CoNi3Hf4 (space group Pmmm) by r²SCAN (remark: doubtful: it includes the strain energy of another functional's geometry) → enthalpy of formation -0.38 eV/atom